DFT results

We ran PBEsol on ordered Mg7Al0.5Ga0.5 (Amm2) ([100], [001] shear strain component = +1.5%) and found that its mean density of states in a window of roughly ±0.4 eV centred on EF is 0.389 states/eV per atom and its σ_shear is 0.175 GPa. We ran rev-vdW-DF2 on As2CoAlO6 (Pmm2) and found that its crystallographic density Dx is 4.768 g/cm^3, its mean NN distance is 1.865 angstrom, its a-axis lattice constant is 3.509 angstrom, its lattice constant b is 7.002 angstrom, its unit-cell parameter c is 4.701 angstrom and its average of the 4 shortest interatomic distances from the As site is 2.076 angstrom. We ran PBEsol on Cu3Au-type Au3Li (at the lattice parameters of NiAu3) and found that its polycrystalline longitudinal elastic wave velocity vl is 3.580 km/s, its vt (polycrystal) is 1.608 km/s and its Debye temperature ΘD from the average sound velocity is 217.1 K. We ran PBE+U on 6H-WCr2Ba3O9 (P6_3/mmc) and found that its volume per atom is 13.8 Å^3/atom.